Simulation summary

HSE06-D3(BJ)//r2SCAN+rVV10 predicts that the reaction Ti(NMe2)4 → Ti(NMe2)3* + NMe2* (dissociative adsorption) on bare Ge(100), with buckled dimers (p(2×2)) (1.28 nm² cell) (remark: r2SCAN+rVV10 missed its lab check on barriers; a higher saddle may lie on the way; the saddle covers only a later part of the step; the saddle covers only part of the step) has a reverse activation barrier E_a(rev) of 0.54 eV.
HISS predicts that a Si dangling bond (backed by two Si and one Ge) near the interface of SiO2 on Si0.75Ge0.25(110) strained to Si (0.8 Å into the Si0.75Ge0.25 from interface 2, total charge +1, reaction: Si-H + H on an anion → bare Si + H2) (remark: one path at one site in one model; the H2 is bound to the site; the same calculation in HSE06 missed its lab check) has a backward barrier of 0.27 eV.